Simulation summary

Within DFT (r2SCAN), N14NbTa5Ti6 (P1) is found to have an ωp,mid/ωp,max (principal values) of 0.70, a solar absorptance αs (flat surface) of 37 %, a light transmittance τv of a layer of thickness 10 nm under daylight illumination of 43 %, a plasmonic figure of merit −ε′/ε″ at 633 nm of 1.02, a reflectivity R(λ = 633 nm) of 71 % and a polarization-dependent reflectance difference (633 nm) of 2 points.
Within r2SCAN+rVV10, F4H2K2MgZn (I4/mmm) is found to have a net magnetic moment μ of 0.00 μ_B/atom.
Au2InY2 (P4/mbm) was studied in DFT (r2SCAN), where its intrinsic resistivity at 300 K equals 43.5 μΩ·cm.
CuO3Sc (Pnma) was studied in r2SCAN+U+rVV10, where its max. atomic moment equals 0.90 Bohr magnetons, its Js equals 0.00 T and its E(lowest non-FM order) − E(FM) equals -226 meV per magnetic atom.
Within DFT (r2SCAN), As3Be2Ge2P (C2) is found to have a shear modulus μ of 61 GPa and a Young's modulus of 147 GPa.
Cs2CuNbTe4 (Fddd) was studied in DFT (r2SCAN), where its formation energy per atom equals -0.85 eV atom⁻¹.
Within r2SCAN+U, Mn2O8W3 (P6_3mc) is found to have a max. atomic moment of 4.18 Bohr magnetons, a Js of 0.00 T and an E(lowest non-FM order) − E(FM) of -13 meV per magnetic atom.
cubic perovskite barium stannate was studied in r2SCAN, harmonic, where its ω_max (r2SCAN) equals 754 cm^-1, its lowest wavenumber of the cell-doubling phonons calculated with r2SCAN (negative if imaginary) equals 77 cm^-1, its band-edge frequency ratio f_upper/f_lower of the first phononic bandgap calculated with r2SCAN (1 if no gap exists) equals 1.12 and its octahedral tilt mode frequency (r2SCAN, negative if imaginary) equals 77 cm^-1.
a (331)-oriented Os2ScTi surface (Fm-3m) was studied in DFT (PBEsol), where its surface energy σ equals 2.85 J/m^2.
IrPt3S8 (P2/m) (temperature: 300) was studied in Boltzmann equation in r2SCAN, where its average κL at 300 K (BTE, r2SCAN) equals 32.96 W/mK, its smallest principal value of the lattice thermal conductivity tensor at 300 K calculated with the r²SCAN functional equals 4.19 W/mK, its maximum-to-minimum directional phonon thermal conductivity ratio at 300 K from the r²SCAN functional equals 16.3, its r2SCAN average phonon linewidth-to-frequency ratio at 300 K equals 0.3 % and its relative coherence contribution to the lattice thermal conductivity at 300 K (BTE, r2SCAN) equals 0.45 %.
Within DFT (r2SCAN), NO5Ta2Y (Pc) is found to have a formation energy per atom of -3.06 eV atom⁻¹.
a (110)-oriented Ga2RbTe3Tl surface (P2/m) was studied in r2SCAN+rVV10, where its surface energy σ equals 0.34 J/m^2.
delafossite silver aluminate (R-3m) (temperature: 300, carriers: electrons, doping: 19) was studied in strained cells' stresses (r2SCAN+rVV10), where its longitudinal elastic stiffness given to AMSET equals 265 GPa.
lead metaniobate (C2/c) was studied in G₀W₀@r2SCAN, where its Nv*K* (holes, G_0W_0) equals 3.5, its assured Fermi surface complexity factor for holes from G0W0 equals 3.3 and its assured G0W0 hole DOS effective mass equals 5.18 m_0.
Ga2P2Sr (P2/m) (temperature: 900, bands: hse06, carriers: holes, doping: 19) was studied in AMSET without the carriers' screening of phonons (r2SCAN's bands fitted to HSE06's, with spin-orbit coupling), where its S (AMSET, p = 10¹⁹ cm⁻³, T = 900 K) equals 360 μV/K, its (S²σ)_max for hole doping (AMSET, T = 900 K) equals 8.5 μW/(cm K²), its p-type PF_max (AMSET, best axis, 900 K) equals 14.6 μW/(cm K²), its p-type power factor anisotropy at 900 K (AMSET, best-axis peak over worst-axis value at the same doping) equals 6.6 and its maximum p-type thermoelectric figure of merit at 900 K (assumed κL) equals 0.56.
Within perturbation theory (r2SCAN), ScInSe2 (R-3m) (temperature: 600, bands: hse06, carriers: electrons, doping: 19) is found to have an ε∞ (AMSET input) of 10.8.
Within TASK, FH2NZn (Pna2_1) is found to have a calculated TASK lowest direct band gap minus fundamental band gap of 0.00 eV.
YPdSi2 (Cmcm) was studied in r2SCAN+rVV10, where its formation energy per atom equals -0.88 eV atom⁻¹.
CoGaMnV (F-43m) (j: 1.1, double counting: fixed, bands: r2scan, kelvin: 600) was studied in r2SCAN+DMFT at 600 K with J = 1.1 eV and a fixed double counting (remark: with mostly assumed scattering), where its paramagnetic PF (DMFT, 600 K) equals 0.4 μW/(cm K²) and its κel (DMFT, PM phase, T = 600 K) equals 6.4 W/mK.
Within DFT (r2SCAN), half-Heusler GeHfPt (temperature: 300) is found to have a LTC in the direction of easiest heat flow at 300 K from the phonon Boltzmann equation at the r2SCAN level of 18.57 W/mK, a directionally averaged lattice thermal conductivity κl at 300 K for a monoisotopic composition (Peierls–Boltzmann equation, r2SCAN) of 19.15 W/mK, a Γ_4ph/Γ_total of heat-carrying phonons at 300 K (r2SCAN, BTE) of 4.0 %, a thermal-conductivity-weighted median phonon mean free path at 300 K from r2SCAN BTE calculations of 78.3 nm, a r2SCAN-BTE κl ∥ a at 300 K of 18.57 W/mK and a lattice contribution to the thermal conductivity along b at 300 K (Boltzmann transport, r2SCAN meta-GGA) of 18.57 W/mK.
Within r2SCAN+U, F5FeIn (C2/c) is found to have a net magnetic moment μ of 0.00 μ_B/atom.
Within hybrid DFT (HSE06), As2CuGaGeP2Si (P1) is found to have a calculated smallest direct gap of 1.54 eV, a calculated Eg (with SOC) of 1.32 eV, a ρ of 4.57 g/cm3 and an energy relative to competing phases of 18 meV atom⁻¹.
Within DFT (r2SCAN), N4TiZn2Zr (Pc) is found to have a net magnetic moment μ of 0.00 μ_B/atom.
Within r2SCAN+rVV10, a (110)-oriented AsCs3Te3 surface (C2/c) is found to have an ionization potential (IP) of 4.14 eV.
cubic zirconium nitride (spin-orbit: if heavy) was studied in phonons alone in r2SCAN, at 300 K, where its ρph(300 K) from r2SCAN with any SOC correction equals 14.45 μΩ·cm and its electron mean free path λ at 300 K (r2SCAN, with any SOC correction) equals 4.8 nm.
GdMoNaO6Ti (P2_1) was studied in r2SCAN+U, with HSE06's ε∞, where its total (electronic + ionic) dielectric constant equals 39.0.
PdO2 (Pa-3) was studied in r2SCAN+rVV10, where its ρ equals 7.93 g/cm3, its energy relative to competing phases equals 56 meV atom⁻¹ and its cohesive energy of the solid equals 3.83 eV atom⁻¹. Experiment gives PdO2 (rutile, P42/mnm) a density of 7.44 g/cm³ (powder, pycnometric).
Within DFT (r2SCAN), the (0001) surface of Ni2Be3Si (R3m) (no spin) is found to have a surface energy σ of 2.05 J/m^2.
CrF6LiTl2 (P-3m1) was studied in hybrid DFT (HSE06), where its calculated energy band gap equals 4.92 eV.
BaCa2MgCd5AsP5 (Cm) was studied in DFT (r2SCAN), where its mean atomic volume equals 23.7 A^3/atom.
Within DFT (r2SCAN), Ca7O6S (R-3) is found to have a net magnetic moment μ of 0.00 μ_B/atom.
Within DFT (r2SCAN), Al3Co4Ga (Im-3m) is found to have a K0 of 177 GPa.